Simulation summary

Compound	Space group	System	Method	Remark	Result	expt.
gas-phase ligand exchange between RhCl(PF3)2 and SiH2Cl2 to form RhH(PF3)2 and SiHCl3	-	-	ωB97X-D3(BJ)	-	distance between the newly bonded Rh and H atoms in the first product 1.63 Å; Mayer bond index for the Rh-H bond formed in the first product 0.71; Hirshfeld partial charge on the Rh atom of the first product 0.07 e; r(Si–Cl) for the bond formed in the second product 2.03 Å; Si–Cl Mayer bond order in the second product (new bond) 1.22; Hirshfeld atomic charge of Si in the second reaction product 0.35 e	-
barium-doped Hf0.5Zr0.5O2, monoclinic P21/c polymorph, 3.12% cation-site substitution, 1.56% of O sites vacant as compensation	-	epitaxially strained to the (001) plane of the polar phase at +2% biaxial strain, in its own lowest-energy orientation, single Zr16Hf15BaO63 SQS	DFT (PBEsol)	not checked against measurements	shortest edge length of the pseudo-cubic unit cell 5.138 Å; length of the middle pseudocubic axis 5.145 Å; maximum pseudocubic lattice parameter 5.368 Å	-
gas-phase dissociative electron attachment e⁻ + Si(NH2)(OMe) → Si(OMe)⁻ + NH2	-	-	CCSD(T)//ωB97X-D3(BJ)	not checked against measurements	thermochemical threshold at 0 K 3.98 eV	-
aqueous-phase reaction in which H2O2 oxidizes the Si-H bond of a Si(GeH3)(SiH3)(OH)-H cluster used to model SiGe	-	3 further explicit waters, etchant at 1 mol/L, a second alternative to the lowest path found, one-step oxidation	ωB97M-V/C-PCM//B3LYP-D4	this method missed its lab check; probably too high, as this functional overestimates saddles with a long O-O bond	Gibbs free energy barrier at 25 °C (largest rise from the reactants or any preceding minimum) 165.2 kJ mol⁻¹	-
CoSi	P213	free-standing 0.66 nm thick (100) film, 12 atomic layers, both faces Co/Si-terminated and cut 0.87 Å above the next Co/Si layer, with 5.2 H atoms/nm² adsorbed in an ordered layer on the top face	PBEsol on rescaled r²SCAN geometries	this method missed its lab check on elements' work functions	average work function of the top and bottom surfaces 4.69 eV	-
V–Kr pair (neutral atoms, isolated)	-	lowest electronic state found, unrestricted calculation	scalar-relativistic ωB97M-V	unlike r2SCAN's	N↑ − N↓ at 2.4 Å separation 3; N↑ − N↓ at 2.6 Å separation 3; N↑ − N↓ at 2.8 Å separation 3; N↑ − N↓ at 3 Å separation 3	-
monoclinic HfO2	-	(H_i–Sn_Hf) defect complex, charge 0, spin 1/2, about C1 symmetry, nucleus: Hf with 7 O at 2.06 to 2.23 Å, 3.95 Å from the atom with the most spin	PBEsol on HSE06 geometries	this charge is never the stable one	spin-up minus spin-down electron count in the atom's Voronoi cell 0.009 electrons	-
the gas-phase oxidative addition Pt(CH2CHCH2)2 + H2 → PtH2(CH2CHCH2)2	-	-	ωB97X-D3(BJ)	-	Hirshfeld charge of Pt in the first reactant 0.27 e; length of the reacting H–H bond in the second reactant 0.76 Å; bond order (Mayer) of the second reactant's H-H bond involved in the reaction 1.00	-
bare amorphous InGaZnO4	-	etch step CH3Cl(g) → CH3 (on 1 O) + Cl (on 2 Zn) (CH3Cl breaking its C-Cl bond), 1.16 nm² cell	r²SCAN+rVV10	one patch of a glass that a learned potential made	zero-point correction to the activation barrier from the adsorbed state -0.01 eV; zero-point contribution to the energy of the transition state above the separated reactants 0.02 eV; ΔZPE_ads (before reaction) 0.03 eV; ΔE_ZPE for the reaction, from isolated reactants to product 0.08 eV	-
amorphous SiO2 with 4.1 OH/nm²	-	reaction [C5H13O2Si]* + Mo(cht)(CO)3 → [C5H13O2Si]Mo(cht)(CO)2* + CO (Mo(cht)(CO)3 = tricarbonyl(cycloheptatriene)molybdenum) at a full inhibitor layer of trimethoxy(propyl)silane (bound by Si(nPr)(OMe)3 + H* → SiC5H13O2* + CH4O; 2.8 per nm²), A = 1.45 nm² per cell	ωB97M-V//r²SCAN+rVV10	not checked against measurements; one patch of a glass that a learned potential made; the slab has a lower form	E(adsorbed products) − E(separated reactants) 0.70 eV; reaction energy between isolated reactants and isolated products 0.89 eV	-
W(110) at a terrace loading of 0.9 Br/nm²	-	etch step *WBr + *Br → WBr2(g) (the W is an adatom, and takes Br from the terrace), surface area of 1.13 nm² per cell	RPBE//r²SCAN+rVV10	not checked against measurements; the initial surface has a lower form; the open-shell product is less sure	overall reaction energy to the desorbed products 5.37 eV	-
uncoated TiN(100) substrate	-	ordered monolayer of the phosphonic acid C10H6F17O3P (R-PO(OH)2 → RPO3* + H2, R = 1H,1H,2H,2H-perfluorodecyl)	r²SCAN+rVV10 on rev-vdW-DF2 geometries	this kind of calculation missed its lab check	surface coverage that minimizes the energy per molecule (out of 2.8, 3.2 and 3.74) 3.20 molecules/nm²	-
nickel silicide (NiSi2)	Fm-3m, No. 225	-	RPBE	-	a 5.479 Å	a = 5.416 Å (cubic)
Hf0.5Zr0.5O2 (polar orthorhombic, Pca2_1) co-doped with Ga on 3.12% and Sc on 3.12% of cation sites, with charge-compensating vacancies on 1.56% of the O sublattice	-	no applied stress, Hf15Zr15GaScO63 quasirandom supercell (one configuration), homogeneous reversal via polar-spacer layer interchange	r²SCAN+rVV10	not checked against measurements	energy of the polarization-reversed state with respect to the starting state, for a fixed dopant arrangement 19.7 meV per formula unit; P_sp (half the switching charge along c) 48.3 μC/cm2	-
the gas-phase dissociative ionization e⁻ + AlH(OEt) → Al(OEt) + H⁺ + 2 e⁻	-	-	ωB97M-V//ωB97X-D3(BJ)	not checked against measurements	thermochemical threshold at 0 K 14.74 eV	-
4H-CSi	-	(V_C–Ti_Si) defect complex, 4H, charge state -1, S = 1/2, hexagonal C and quasi-cubic Si sites, approximately Cs symmetry	HSE06 hybrid DFT	-	total spin-up minus spin-down population of the C atoms 0.25 electrons; total spin-up minus spin-down population of the Si atoms 0.43 electrons; total spin-up minus spin-down population of the Ti atoms 0.33 electrons	-
Ti–Tc pair (neutral atoms, isolated)	-	state: lowest found, energy reference: free atoms	scalar-relativistic MP2	not checked against measurements; less sure, as one determinant describes the pair poorly; far from CCSD(T), as second order isn't enough	interatomic potential at 1.4 Å 2.092 eV; interatomic potential at 1.5 Å -3.222 eV; interatomic potential at 1.6 Å -6.149 eV; interatomic potential at 1.8 Å -6.756 eV	-
Zn segregated at the Σ5 (310)[001] symmetric tilt grain boundary in fcc Rh	-	solute coverage of one atom per 0.91 nm²	RPBE	only its sign in r2SCAN was checked against measurements	change in ideal work of separation per segregant atom, Rice-Wang thermodynamic model, segregant at its most favourable site on either fracture surface (negative if embrittling) -0.75 eV	-
gaseous RuF2(NH2)⁺	-	triplet, cation of: amidodifluororuthenium	PBE0-D3(BJ)//ωB97X-D3(BJ)	the singlet is spin-contaminated, so the true gap is probably about twice this	ΔE_elec(singlet − triplet) 0.36 eV	-
Si(100)-(2×1) passivated with one Cl per dimer atom (two per dimer)	-	etch step (*Si)2(*SiCl)GeCl + Cl(g) → Ge-Cl-Si, with the radical bridging the two atoms whose bond has parted (Cl• breaking the Ge-Si dimer bond, from the Ge side; Ge in place of the reacting Si atom), surface area of 1.18 nm² per cell	r²SCAN+rVV10	not checked against measurements; its electronic state is in doubt; other bonds change too; without the halogen atom's spin-orbit coupling	product energy with respect to the separated reactants -1.47 eV	-
C6H6 overlayer on Mo(111)	-	in-plane cell area 1.2 nm²	RPBE//rev-vdW-DF2	not checked against measurements	mean adsorption energy per adsorbate at 0.8 per nm² (negative values mean binding) -0.43 eV; mean adsorption energy per adsorbate at 1.7 per nm² (negative values mean binding) -0.36 eV; mean adsorption energy per adsorbate at 2.5 per nm² (negative values mean binding) -0.13 eV; mean adsorption energy per adsorbate at 3.3 per nm² (negative values mean binding) 0.46 eV	-
intermediate in the aqueous cleavage of the Si-H bond of Si(OSiH3)3-H (a cluster model of silicon's native oxide) by HF with H3O⁺	-	3 further explicit waters, etchant at 1 mol/L, its parts already together, associative path; at this point: adduct	B3LYP-D4/C-PCM	-	interatomic distance r(Si-H) for the bond to the departing group 1.476 Å; d(Si–F) of the new bond 1.748 Å; angle θ between the newly formed bond and the bond to the leaving group (LG) 89 °	-
Ruddlesden-Popper Ca2TiO4	-	(001) film at 0% biaxial strain, space group Pbca, the ideal Ruddlesden-Popper cell's axes a ≤ b, single domain at 0 K and fixed strain	DFT (PBEsol)	the same calculation in r2SCAN+rVV10 missed its lab check	average static dielectric constant 63.3; out-of-plane static dielectric constant 18.6; static ε_r (E ∥ a) 85.6; static permittivity ε_b 85.6; static dielectric tensor component ε_cc 18.6	-
dissociative (e,2e) reaction of gas-phase GeH(CF3) leading to neutral Ge(CF3) and the H⁺ ion	-	-	r²SCAN-D4//ωB97X-D3(BJ)	not checked against measurements	thermochemical threshold at 0 K 16.46 eV	-